| Crystal | Symmetry | Case | Method | Mean nearest-neighbour distance [Å] | Smallest first-neighbour distance of arsenic [Å] | Longest center-to-vertex distance in the As coordination polyhedron [Å] |
|---|---|---|---|---|---|---|
| ordered In0.4Ga0.6P0.6As0.4 | R3m | +1.5% biaxial strain in the (11-20) plane, other dimensions held | r2SCAN meta-GGA | 2.454 | 2.467 | 2.674 |